Calculations on rhombohedral antimony (-1.5% biaxial strain in the (0001) plane, other dimensions held) with PBEsol yield a wavenumber of the lowest-lying optical phonon at the Brillouin zone centre (negative if imaginary) of 95.69 cm⁻¹.
Calculations on ordered SnPbSe1.5Te0.5 (space group Pmmm, No. 47) with PET-OMat-S (machine-learned potential) yield a wavenumber of the lowest-lying optical phonon at the Brillouin zone centre (negative if imaginary) of -73.81 cm⁻¹.
Calculations on AlPS4 (space group P-42c) (+3% biaxial strain in the (001) plane) with PBE+D3(BJ) yield a wavenumber of the lowest-lying optical phonon at the Brillouin zone centre (negative if imaginary) of 71.79 cm⁻¹.
Calculations on BiPd4SiY4 (space group P4/m, No. 83) with PET-OMAD-S (machine-learned potential) yield a wavenumber of the lowest-lying optical phonon at the Brillouin zone centre (negative if imaginary) of 53.31 cm⁻¹.
Calculations on HfNb (space group C2/m, No. 12) with MACE-MPA-0 (machine-learned potential) yield a wavenumber of the lowest-lying optical phonon at the Brillouin zone centre (negative if imaginary) of 66.85 cm⁻¹.
With PET-OMat-S (machine-learned potential), we obtain for B2CoFe (space group P21/m, No. 11) a wavenumber of the lowest-lying optical phonon at the Brillouin zone centre (negative if imaginary) of 191.7 cm⁻¹.
Calculations on TaNbN2 (space group P-6) with PET-OMAD-S (machine-learned potential) yield a wavenumber of the lowest-lying optical phonon at the Brillouin zone centre (negative if imaginary) of 167.0 cm⁻¹.
With PET-MAD-S 1.6 (machine-learned potential), we obtain for HfZr3N4 (space group R-3m) a wavenumber of the lowest-lying optical phonon at the Brillouin zone centre (negative if imaginary) of 100.2 cm⁻¹.
Calculations on 2H-tin disulfide (space group P-3m1, No. 164) (+2% uniaxial strain along [1-100]) with revPBE+D3(BJ) yield a wavenumber of the lowest-lying optical phonon at the Brillouin zone centre (negative if imaginary) of 198.5 cm⁻¹.
With PBE, we obtain for ordered In0.5Al0.5N (space group P3m1, No. 156) a wavenumber of the lowest-lying optical phonon at the Brillouin zone centre (negative if imaginary) of 143.7 cm⁻¹.
Calculations on B2NP (space group R3m, No. 160) (-1% biaxial strain in the (0001) plane) with PET-MAD-S 1.6 (machine-learned potential) yield a wavenumber of the lowest-lying optical phonon at the Brillouin zone centre (negative if imaginary) of 306.3 cm⁻¹.
Calculations on Sn2SeTe (space group R-3m) (on the lattice of Pb2SeTe) with PBE yield a wavenumber of the lowest-lying optical phonon at the Brillouin zone centre (negative if imaginary) of -72.04 cm⁻¹.
With PBE, we obtain for ordered K0.5Li0.5Te (space group P63/mmc, No. 194) (at 1 GPa) a wavenumber of the lowest-lying optical phonon at the Brillouin zone centre (negative if imaginary) of -39.84 cm⁻¹.
With revPBE+D3(BJ), we obtain for wurtzite indium antimonide (+1% biaxial strain in the (11-20) plane) a wavenumber of the lowest-lying optical phonon at the Brillouin zone centre (negative if imaginary) of 23.03 cm⁻¹.
With LDA, we obtain for AlGaNP (space group P3m1, No. 156) (+2.4% uniaxial strain along [11-20]) a wavenumber of the lowest-lying optical phonon at the Brillouin zone centre (negative if imaginary) of 111.0 cm⁻¹.
Calculations on cubic aluminum phosphide (+0.75% biaxial strain in the (001) plane) with PBE yield a wavenumber of the lowest-lying optical phonon at the Brillouin zone centre (negative if imaginary) of 423.2 cm⁻¹, a relative permittivity εr (electronic contribution, averaged over directions) of 8.137, a n_avg (long-wavelength limit, mean over directions) of 2.853 and a birefringence (ne − no) of -0.014. In experiments on unstrained AlP (sphalerite, F-43m), the electronic permittivity is 7.5 (derived from refractive index measurements). In experiments on unstrained AlP (zincblende, F-43m), the refractive index is 3.027 (300 K).